r2SCAN+rVV10 with PBEsol's Born charges and ε∞ gives TiO2:Al (rutile, 2 Al_Ti + 1 V_O in 8 f.u.) (lowest arrangement found, (110) film at 0% biaxial strain, space group Cm, the ideal rutile cell's axes a ≤ b, single domain at 0 K and fixed strain) (remark: this method missed its lab check; r2SCAN+rVV10 missed a lab check of how strain shifts anatase's soft mode; undoped rutile TiO2 comes out much too soft) a polarization induced by 1 MV/cm (normal to the film, in the softer sense) of 2.85 μC/cm² and an energy density stored at 1 MV/cm (normal to the film, in the softer sense) of 1.47 J/cm³.
PBEsol ΔSCF on r2SCAN+rVV10 geometries gives a Cl atom (bonded to 3 Ru of the surface) of the adsorbed product of the step MoO2Cl2 → MoO2Cl* + Cl* on Ru(0001)-(2×2) with 0.25 ML of O in hcp sites (coverage 0.99 per nm²) (remark: its lab check passed, but had no case like this; the product may have lower forms) a core-level Cl 2p3/2 binding energy (from the Fermi level, calibrated to one measured line) of 198.71 eV.